Calculated properties

PBEsol run on α-cristobalite GaPO4, +1.6% [010] uniaxial strain finished: average electron effective mass = 0.54 m_e
TPSS run on Pb2SSe (space group P-4m2) finished: average electron effective mass = 0.46 m_e
PBEsol run on LaBiScAlO6 (space group P4_2/m) finished: average electron effective mass = 0.42 m_e
PBEsol run on Ga2B3N4As (space group Imm2) finished: average electron effective mass = 0.39 m_e
TPSS run on SnSiO4 (space group P21/c), +2% uniaxial strain along [100] finished: average electron effective mass = 0.28 m_e
PBEsol run on Ba2TiSnO6 (space group P4/mmm), +1.5% [110] uniaxial strain (remark: doubtful) finished: average electron effective mass = 0.67 m_e
r2SCAN run on Tl2CO3 (space group C2/m), (010) plane strained biaxially by +3% (remark: doubtful) finished: average electron effective mass = 0.85 m_e
PBE run on CdZnS2 (space group P3m1), +1.5% [1-100] uniaxial strain finished: average electron effective mass = 0.14 m_e
GFN1-xTB (tight binding) run on GeSi2N4 (space group P21/m), -1.6% biaxial strain in the (001) plane finished: average electron effective mass = 0.92 m_e
PBE run on Cs2YAgF6 (space group Fm-3m), (110) plane strained biaxially by +3% finished: average electron effective mass = 0.58 m_e
PBE run on Cs2CdHgCl6 (space group Fm-3m) finished: average electron effective mass = 0.18 m_e
PBEsol run on InGaO3 (space group I4/mcm) finished: average electron effective mass = 0.11 m_e
PBE run on BaCu2SnSe4 (space group Ama2), (001) plane strained biaxially by -2% finished: average electron effective mass = 0.12 m_e
rSCAN run on ScGaAl2O6 (space group Cm) finished: average electron effective mass = 0.42 m_e
PBE run on PbSrTi2O6 (space group Amm2), on the lattice of BaSrTi2O6 finished: average electron effective mass = 0.76 m_e
PBEsol run on RbCdF3 (space group Pm-3m), on the lattice of CsCdF3 finished: average electron effective mass = 0.42 m_e
PBE run on Pb2HfSnO6 (space group Pmm2) finished: average electron effective mass = 0.36 m_e
PBE run on Ge2O3 (space group P21/c) finished: average electron effective mass = 0.93 m_e
PBE run on Sn2CSiO8 (space group C2), (100) plane strained biaxially by +1% finished: average electron effective mass = 0.57 m_e
PBEsol run on Cs3Cl2Br (space group Immm) finished: average electron effective mass = 0.39 m_e
PBE run on Sn2Ge2SSe3 (space group Pm) finished: average electron effective mass = 0.30 m_e
mBJ run on MgSnZn2O4 (space group P-42m) finished: average electron effective mass = 0.62 m_e
PBEsol run on CdZnTe2 (space group P3m1), -0.8% [1-100] uniaxial strain finished: average electron effective mass = 0.07 m_e
PBE run on ZrS2O6 (space group Pa-3) finished: average electron effective mass = 1.06 m_e